Calculated properties

Calculations on monoclinic PtTiS$_{4}$ [No. 10] with r²SCAN+rVV10 yield an effective electron mass along a* of 0.42 m_0, an electron effective mass m$_{e}$* along the b direction of 0.88 m_0 and an electron effective mass along c of 3.7 m_0.

Calculations on monoclinic PbSnAt$_{4}$ [No. 10] with r²SCAN+rVV10 yield an electron effective mass m$_{e}$* along the b direction of 0.18 m_0, an electron effective mass along c of 0.18 m_0 and a m$_{e}$* along a of 0.49 m_0.

Calculations on tetragonal Ba$_{2}$HfSe$_{2}$S$_{2}$ [No. 139] with r²SCAN+rVV10 yield an ab-plane effective electron mass of 0.19 m_0.

With r²SCAN+rVV10, we obtain for Sr2UP3 [C2/m] an effective mass of electrons along the ab-plane normal of 5.1 m_0, a m$_{e}$* along a of 7.5 m_0 and an electron effective mass m$_{e}$* along the b direction of 10 m_0.

Calculations on CuZnPtO4 [Imma] with DFT (r2SCAN) yield a m$_{e}$* along a of 1.5 m_0, an electron effective mass along c of 1.7 m_0 and an electron effective mass m$_{e}$* along the b direction of 4.1 m_0.

With DFT (r2SCAN), we obtain for orthorhombic LiMgInO$_{3}$ [No. 44] a m$_{e}$* along a of 0.33 m_0, an electron effective mass m$_{e}$* along the b direction of 0.34 m_0 and an electron effective mass along c of 0.36 m_0.

Calculations on K2HoBiS4 [P2/m] with r²SCAN+rVV10 yield an electron effective mass m$_{e}$* along the b direction of 0.24 m_0, an electron effective mass at 5° from the a axis of 0.53 m_0 and an electron effective mass along a direction 5° from the reciprocal axis c* of 3.1 m_0.

With DFT (r2SCAN), we obtain for triclinic Li$_{7}$SbO$_{6}$ [No. 1] an effective electron mass at 4° to the [10−1] direction of 0.63 m_0, a conduction-band effective mass 24° off the ac-plane normal of 0.71 m_0 and an effective electron mass at 4° to the [111] direction of 0.74 m_0.